Computed values

| compound | system | theory | remark | energy gain per atom on clustering of isolated adatoms (positive if clustering is favourable) [eV] | detachment energy of one atom to an isolated adatom [eV] | E_f/atom, referenced to the bulk metal [eV] | fragmentation energy into adsorbed clusters of 3 and 2 atoms [eV] |
|---|---|---|---|---|---|---|---|
| Nb_5/TaC(100) (clean surface) | most stable configuration found, no reaction with the surface | PBEsol | the same calculation in r2SCAN+rVV10 missed its lab check | 1.59 | 1.20 | 1.03 | 2.08 |